First-principles data

YTh₂SiN₅ (Ccce); DFT-r2SCAN; computed VBM–CBM gap: 1.98 eV
SrCoGe₂O₆ (R3), kelvin: 600; PBEsol+DMFT on the frontier bands at 600 K, paramagnetic; paramagnetic gap from DMFT on the frontier bands: 3.0 eV; persistent local magnetic moment along one axis in the paramagnetic state (frontier-band DMFT): 3 μ_B; instantaneous local magnetic moment along one axis from DMFT on the frontier bands: 3 μ_B